Simulation summary

r2SCAN+rVV10 shifted to the HSE06 gap gives monoclinic Rb2NpI4Cl2 (space group C2/m, No. 12) a refractive index at long wavelengths of 1.94, an electronic permittivity of 3.78, a refractive index at 589 nm of 2.05, a birefringence at long wavelengths of 0.128, a birefringence at 589 nm of 0.194 and an onset of direct absorption at 1 per μm of 2.53 eV. DFT-r2SCAN gives MgZrAuZn (space group F-43m) a mean interband ε2 from 800 to 2500 nm of 23. DFT-r2SCAN predicts that Ti3NbPd2 (space group P4/mmm) has a nearest neighbours (Ti–Pd) of 2.71 Å and a nearest neighbours (Ti–Nb) of 2.76 Å. DFT-r2SCAN predicts that monoclinic TlSeO3 (space group P21/c, No. 14) has an electron density of states mass of 1.8 m_e, an effective density of conduction states at 300 K of 6e+19 per cm³, a distance to the next conduction band of 0.00 eV, a hole mass of 1.7 m_e, a hole density of states mass of 2.0 m_e and an effective density of valence states at 300 K of 7.4e+19 per cm³.